Calculated properties

Calculations on the initial uptake of tricarbonyl(trimethylenemethane)ruthenium after the inhibitor aniline (100 Pa; a layer with a one-molecule gap in each cell wherever it stays) on bare Ru(0001) versus amorphous Si3N4 with 4.3 F and 4.3 NH per nm² (precursor at 10 Pa) with transition-state theory on r²SCAN+rVV10 (no better than guessing on published processes) (remark: this method missed its lab check on sticking probabilities; first steps on ideal surfaces, not a film's selectivity; one patch of a glass that a learned potential made; the limits are for a further step that takes 1 s or no time; the slab has a lower form; this approach missed its lab check on selectivity; uptake on Ru(0001) may be too high; uptake on fluorinated Si3N4 may be too low) yield a lower limit of log10 of the uptake rate on Ru(0001) over that on fluorinated Si3N4 (250 °C) of 12.9, a lower limit of log10 of the uptake rate on Ru(0001) over that on fluorinated Si3N4 (350 °C) of 11.6, a upper limit of log10 of the uptake rate on Ru(0001) over that on fluorinated Si3N4 (250 °C) of 15.1 and a upper limit of log10 of the uptake rate on Ru(0001) over that on fluorinated Si3N4 (350 °C) of 14.3.